DFT results

MACE-MPA-0 (machine-learned potential) predicts that MgSc2Pd3 (space group P-3m1) has a bulk elastic modulus of 93 GPa. PBEsol predicts that a Sr2MgZn(11-20) slab (space group R3m) (slab thickness = 7.1 Å) has a mean density of states in a window of roughly ±0.2 eV centred on EF of 0.988 states/eV per atom. HSE06 predicts that a Sc5As4Se(1 1 0) slab (space group I4/m) (slab thickness = 6.0 Å) has a vacuum work function of 3.67 eV. MACE-MPA-0 (machine-learned potential) gives Ta5Nb6Pd (space group Immm) a mean atomic volume of 18.0 Å³ per atom. PBEsol gives an YScCTe(11-20) slab (space group P63mc) (slab thickness = 7.3 Å) a surface energy σ of 1.05 J/m^2. PBEsol gives a neutral La vacancy in MgLaSn (space group P31m) (27-atom cell) a mean density of states in a window of roughly ±0.4 eV centred on EF of 0.685 states/eV per atom. optB86b-vdW gives Cd at the Ca position (Cd_Ca) in tetragonal calcium disilicide (1/18 substitution) a mean density of states in a window of roughly ±0.4 eV centred on EF of 0.306 states/eV per atom. PBEsol+DMFT predicts that NbOsSb (space group F-43m) has a max. long-lived d moment (PM state) of 0.000 μ_B and a maximum short-time (τ = 0) d-shell moment of 1.671 μ_B. r2SCAN+rVV10 gives a neutral Ca vacancy in a sheet of Ca2MnBr6 (27-atom cell) a conduction band minimum below the vacuum level of 6.57 eV. r2SCAN predicts that Cd3Hg2SeTe4 (space group R3m) has a computed gap between the highest occupied and lowest unoccupied levels of 0.081 eV. HSE06 predicts that Zn at the vanadium position (Zn_V) in magnesium metavanadate (MgV2O6) (space group C2/m) (1/6 substitution) (remark: doubtful: the run may have ended in a false, metastable or unconverged electronic or spin state) has a total spin magnetic moment of the cell of 1 μ_B and a maximum atom-resolved spin moment of 1.238 μ_B. r2SCAN gives a Ba2P(0 0 1) slab (space group Fd-3m) (slab thickness = 13.1 Å) a vacuum work function of 2.25 eV. SCAN+rVV10 predicts that P substituting for Mg in MgBi2O6 (space group P42/mnm) (1 in 4) has a computed gap between the highest occupied and lowest unoccupied levels of 0.000 eV. r2SCAN+D3(BJ) predicts that In at the Ta position (In_Ta) in 3R-tantalum(IV) selenide (space group R3m) (8.33% In-doped) has an a of 3.473 Å, a c-axis lattice parameter of 19.36 Å, an average distance from the dopant site to its 6 nearest neighbors of 2.756 Å and a lattice volume change on a per-atom basis of 1.901 %. PBEsol predicts that the (110) surface of ZrPt5Zn4 (space group P4/mmm) (8.2 Å film) has a surface energy σ of 1.82 J/m^2. PBEsol predicts that a TiRu3Al2(1 0 1) slab (space group P4/mmm) (slab thickness = 11.4 Å) has a vacuum work function of 4.27 eV.